Y$_{6}$BiAs$_{3}$Se$_{2}$ (space group No. 12) by r²SCAN+rVV10 (remark: metallic, and in good metals electrons carry most of the heat) → ratio of bulk to shear moduli (K/G) 1.53, longitudinal acoustic velocity 4.90 km s⁻¹, speed of sound (transverse waves) 2.89 km s⁻¹, v$_{m}$ 3.21 km s⁻¹, Debye temperature T$_{D}$ 325 K, minimum lattice thermal conductivity κ$_{min}$ 0.69 W/(m K)
La$_{3}$IrIn intermetallic (space group No. 11) by r2SCAN (remark: metallic, and in good metals electrons carry most of the heat) → ratio of bulk to shear moduli (K/G) 2.86, longitudinal acoustic velocity 2.82 km s⁻¹, speed of sound (transverse waves) 1.38 km s⁻¹, v$_{m}$ 1.55 km s⁻¹, Debye temperature T$_{D}$ 146 K, minimum lattice thermal conductivity κ$_{min}$ 0.31 W/(m K)
LaYAg$_{2}$ intermetallic (space group No. 123) by r2SCAN (remark: metallic, and in good metals electrons carry most of the heat) → ratio of bulk to shear moduli (K/G) 2.95, longitudinal acoustic velocity 3.56 km s⁻¹, speed of sound (transverse waves) 1.72 km s⁻¹, v$_{m}$ 1.93 km s⁻¹, Debye temperature T$_{D}$ 195 K, minimum lattice thermal conductivity κ$_{min}$ 0.45 W/(m K)
C14H8CuN8 (space group Cc) by r²SCAN+rVV10 → ratio of bulk to shear moduli (K/G) 4.36, longitudinal acoustic velocity 3.46 km s⁻¹, speed of sound (transverse waves) 1.45 km s⁻¹, v$_{m}$ 1.64 km s⁻¹, Debye temperature T$_{D}$ 221 K, minimum lattice thermal conductivity κ$_{min}$ 0.73 W/(m K)
scandium palladium selenide (Sc$_{3}$PdSe) (space group No. 63) by r2SCAN (remark: metallic, and in good metals electrons carry most of the heat) → ratio of bulk to shear moduli (K/G) 2.25, longitudinal acoustic velocity 5.13 km s⁻¹, speed of sound (transverse waves) 2.71 km s⁻¹, v$_{m}$ 3.03 km s⁻¹, Debye temperature T$_{D}$ 326 K, minimum lattice thermal conductivity κ$_{min}$ 0.76 W/(m K)
La$_{3}$Rh$_{4}$Zn$_{4}$ intermetallic (space group No. 71) by r2SCAN (remark: metallic, and in good metals electrons carry most of the heat) → ratio of bulk to shear moduli (K/G) 4.61, longitudinal acoustic velocity 3.91 km s⁻¹, speed of sound (transverse waves) 1.60 km s⁻¹, v$_{m}$ 1.81 km s⁻¹, Debye temperature T$_{D}$ 201 K, minimum lattice thermal conductivity κ$_{min}$ 0.55 W/(m K)
Ca$_{2}$Ni$_{2}$Zn intermetallic (space group No. 71) by r2SCAN (remark: metallic, and in good metals electrons carry most of the heat) → ratio of bulk to shear moduli (K/G) 2.14, longitudinal acoustic velocity 4.77 km s⁻¹, speed of sound (transverse waves) 2.56 km s⁻¹, v$_{m}$ 2.86 km s⁻¹, Debye temperature T$_{D}$ 320 K, minimum lattice thermal conductivity κ$_{min}$ 0.78 W/(m K)
magnesium nickel gold nitride (Mg$_{2}$NiAuN) (space group No. 123) by r2SCAN (remark: metallic, and in good metals electrons carry most of the heat) → ratio of bulk to shear moduli (K/G) 1.92, longitudinal acoustic velocity 5.08 km s⁻¹, speed of sound (transverse waves) 2.81 km s⁻¹, v$_{m}$ 3.13 km s⁻¹, Debye temperature T$_{D}$ 390 K, minimum lattice thermal conductivity κ$_{min}$ 1.0 W/(m K)
RhSn4S8 (space group R-3m) by r2SCAN (remark: metallic, and in good metals electrons carry most of the heat) → ratio of bulk to shear moduli (K/G) 1.59, longitudinal acoustic velocity 4.66 km s⁻¹, speed of sound (transverse waves) 2.72 km s⁻¹, v$_{m}$ 3.02 km s⁻¹, Debye temperature T$_{D}$ 320 K, minimum lattice thermal conductivity κ$_{min}$ 0.71 W/(m K)
BaPd2Au (space group R-3m) by r2SCAN → ratio of bulk to shear moduli (K/G) 2.83, longitudinal acoustic velocity 3.54 km s⁻¹, speed of sound (transverse waves) 1.73 km s⁻¹, v$_{m}$ 1.95 km s⁻¹, Debye temperature T$_{D}$ 209 K, minimum lattice thermal conductivity κ$_{min}$ 0.51 W/(m K)
zirconium iron silicide (ZrFe$_{4}$Si$_{2}$) (space group No. 58) by r2SCAN (remark: metallic, and in good metals electrons carry most of the heat) → ratio of bulk to shear moduli (K/G) 1.97, longitudinal acoustic velocity 6.17 km s⁻¹, speed of sound (transverse waves) 3.39 km s⁻¹, v$_{m}$ 3.78 km s⁻¹, Debye temperature T$_{D}$ 473 K, minimum lattice thermal conductivity κ$_{min}$ 1.3 W/(m K)
C$_{28}$H$_{32}$Cl$_{2}$MnN$_{8}$O$_{2}$ (space group No. 2) by r²SCAN+rVV10 → ratio of bulk to shear moduli (K/G) 2.22, longitudinal acoustic velocity 3.90 km s⁻¹, speed of sound (transverse waves) 2.07 km s⁻¹, v$_{m}$ 2.31 km s⁻¹, Debye temperature T$_{D}$ 323 K, minimum lattice thermal conductivity κ$_{min}$ 0.98 W/(m K)